{"compound": "HexSH adsorbed on bare Ru(0001)", "system": "coverage 0.99 per nm², intact", "method": "vdW-DF2", "remark": "at best metastable, as a reacted form is lower in r2SCAN+rVV10", "shortest adsorbate–surface S–Ru distance [angstrom]": 2.44}